DFT results

DD-RSH-CAM gives Nb_Ga in Ga7AlAs8 [F-43m] (atomically ordered alloy, substitution at the 4a Wyckoff site, 4 neighbouring As atoms, average site–As distance 2.46 Å) a maximum stable charge state of 1 e and a minimum stable charge state of 0.00 e. DFT-HSE06 gives N_Te in rhombohedral Bi2Te3 [R-3m] (site 6c, coordination 3 Bi + 2 Te, d_mean = 3.36 Å) (remark: this method missed its lab check) a maximum stable charge state of 0.00 e and a minimum stable charge state of -1 e. r2SCAN with HSE06 band edges gives vanadium (V, which isn't a vacancy) on Al's site in InAl3P4 [P-43m] (an ordered alloy) (remark: this method missed its lab check) a maximum stable charge state of 1 e and a minimum stable charge state of -1 e. DD-RSH-CAM predicts that Pb_Al in InAl7N8 [Cm] (atomically ordered alloy, substitution at the 2a Wyckoff site, 4 neighbouring N atoms, average site–N distance 1.91 Å) (remark: this method missed its lab check) has a maximum stable charge state of 1 e and a minimum stable charge state of -1 e. DD-RSH-CAM gives Co_i in rutile GeO2 [P4_2/mnm] (remark: a further charge may be stable; a lower state may be missing; this method missed its lab check) a maximum stable charge state of 3 e and a minimum stable charge state of 0.00 e. r2SCAN+rVV10 with HSE06 band edges predicts that Ag_Cd in Mg3CdTe4 [P-43m] (atomically ordered alloy) (remark: a further charge may be stable; this method missed its lab check) has a maximum stable charge state of 0.00 e and a minimum stable charge state of -1 e. DFT-HSE06 predicts that Mn on Al's site in MgAl2O4 spinel [Fd-3m] (remark: this method missed its lab check) has a maximum stable charge state of 1 e and a minimum stable charge state of -1 e. DD-RSH-CAM gives Mn_i in WO3 [P2_1/c] (remark: a lower state may be missing; a further charge may be stable; this method missed its lab check) a maximum stable charge state of 7 e and a minimum stable charge state of 0.00 e. DD-RSH-CAM gives Na_i in rock-salt PbS (remark: a lower state may be missing; this method missed its lab check) a maximum stable charge state of 1 e and a minimum stable charge state of 0.00 e. DD-RSH-CAM predicts that F_i in Ga3AlP4 [P-43m] (atomically ordered alloy) (remark: a lower state may be missing; this method missed its lab check) has a maximum stable charge state of 1 e and a minimum stable charge state of -1 e. DD-RSH-CAM predicts that P_Zn in MgZnSe2 [P-4m2] (atomically ordered alloy) has a maximum stable charge state of 3 e and a minimum stable charge state of -2 e. DFT-HSE06 gives Re_Ta in orthorhombic Ta3N5 (Wyckoff position 8f, coordinated by 6 N at 2.09 Å on average) a maximum stable charge state of 2 e and a minimum stable charge state of -1 e. DD-RSH-CAM predicts that P_i in rhombohedral BaTiO3 (remark: a lower state may be missing; this method missed its lab check) has a maximum stable charge state of 5 e and a minimum stable charge state of -1 e. DFT-HSE06 gives N_O in MgZnO2 [Pmc2_1] (ordered alloy, substitution at a 2a site surrounded by 2 magnesium and 2 zinc atoms, on average 1.98 Å away) (remark: a further charge may be stable; not checked against measurements) a maximum stable charge state of 3 e and a minimum stable charge state of -1 e. DD-RSH-CAM predicts that As_Zn in MgZn7Se8 [F-43m] (ordered alloy, Wyckoff position 4b, coordinated by 4 Se at an average distance of 2.47 Å) (remark: a charge may not be stable) has a maximum stable charge state of 3 e. DFT-HSE06 predicts that Pb_Al in InAlP2 [P-4m2] (remark: this method missed its lab check) has a maximum stable charge state of 1 e and a minimum stable charge state of -1 e. DFT-HSE06 predicts that Ta on In's site in InAl3As4 [P-43m] (an ordered alloy) has a maximum stable charge state of 2 e and a minimum stable charge state of 0.00 e. r2SCAN+rVV10 with HSE06 band edges gives interstitial Au in wurtzite CdSe [P63mc] (remark: a lower state may be missing; a further charge may be stable) a maximum stable charge state of 1 e and a minimum stable charge state of 0.00 e. DD-RSH-CAM gives W_Mg in MgZn3Se4 [P-43m] (atomically ordered alloy) a maximum stable charge state of 2 e and a minimum stable charge state of 0.00 e. r2SCAN+rVV10 with HSE06 band edges predicts that Pt_i in B3 AlSb (remark: a lower state may be missing; a further charge may be stable; a charge may not be stable) has a maximum stable charge state of 0.00 e and a minimum stable charge state of -2 e. DFT-HSE06 predicts that interstitial Ar in GaAl3P4 [P-43m] (an ordered alloy) (remark: the carriers may be the host's own; a lower state may be missing; this method missed its lab check) has a maximum stable charge state of 2 e and a minimum stable charge state of 0.00 e. DD-RSH-CAM gives Ge on Zn's site in Zn4SeS3 [P-43m] (an ordered alloy) (remark: a further charge may be stable) a maximum stable charge state of 2 e. DFT-HSE06 gives Zn_Al in GaAlSb2 [P-4m2] (atomically ordered alloy) (remark: not checked against measurements) a maximum stable charge state of 0.00 e and a minimum stable charge state of -1 e. DD-RSH-CAM predicts that Mn on Zr's site in Pb2ZrTiO6 [R3m] (remark: a further charge may be stable; this method missed its lab check) has a maximum stable charge state of 3 e. DFT-HSE06 predicts that Re_Ga in GaAl7N8 [Cm] (atomically ordered alloy) (remark: a charge may not be stable) has a maximum stable charge state of 4 e and a minimum stable charge state of -2 e. DD-RSH-CAM predicts that Pd_i in luzonite Ga3AlAs4 (atomically ordered alloy) (remark: a lower state may be missing; this method missed its lab check) has a maximum stable charge state of 1 e and a minimum stable charge state of 0.00 e. r2SCAN with HSE06 band edges predicts that Ca on Ce's site in ceria (CeO2) [Fm-3m] (remark: a further charge may be stable) has a maximum stable charge state of 1 e and a minimum stable charge state of -2 e. DFT-HSE06 predicts that Co_In in ZnInGaO4 [R3m] (remark: this method missed its lab check) has a maximum stable charge state of 1 e and a minimum stable charge state of -1 e. r2SCAN+rVV10 with HSE06 band edges gives Cr on Al's site in Al4Sb3As [P-43m] (an ordered alloy) (remark: this method missed its lab check) a maximum stable charge state of 1 e and a minimum stable charge state of -1 e. DFT-HSE06 predicts that Lu substituting for Mo in free-standing monolayer 2H-MoS2 (remark: a further charge may be stable) has a highest stable charge state of 0.00 e and a lowest stable charge state of -2 e. r2SCAN with HSE06 band edges predicts that Cl_i in trigonal LiNbO3 (remark: a lower state may be missing; the guest may have taken a host atom's site; a further charge may be stable) has a maximum stable charge state of 5 e. DFT-HSE06 predicts that Be_Ga in alpha-Ga2O3 [R-3c] (remark: the carriers may be the host's own; a charge may not be stable; a further charge may be stable; not checked against measurements) has a maximum stable charge state of 3 e.